Calculations on a Ta atom (in C8H24N4Ta; bonded to 4 N, and to Ge of the surface) of reacted Ta(NMe2)5 (split into C8H24N4Ta (on Ge) and C2H6N (on Ge)) on clean (100) surface of germanium with p(2×2) ordering of buckled dimers (θ = 0.78 nm⁻²) with HSE06 ΔSCF on r²SCAN+rVV10 geometries (remark: its lab check passed, but had no case like this; its calibration, in a metal, may not carry over; other products may be lower; less sure, as electrons probably drifted into a level that the hole pulls down; less sure for a transition metal in a compound) yield a binding energy E<sub>b</sub> of the tantalum 4f7/2 level with respect to the vacuum level of the surface without adsorbates (calibrated to one measured line) of 29.25 eV.
Calculations on a Ta atom (in C16H40N4Ta, which has no bond to the surface; bonded to 4 N) of reacted Ta(NtBu)(NEt2)3 (turned into C16H40N4Ta (with H from the slab, with no bond to the surface)) on 1 ML H(fcc)/Ru(0001) (θ = 0.63 nm⁻²) with r²SCAN ΔSCF on r²SCAN+rVV10 geometries (remark: its lab check passed, but had no case like this; its calibration, in a metal, may not carry over; other products may be lower; a charge-transfer final state, so the main line may lie higher; less sure for a transition metal in a compound) yield a Ta 4f7/2 BE (vs. E<sub>F</sub>, one-point calibration to experiment) of 24.90 eV.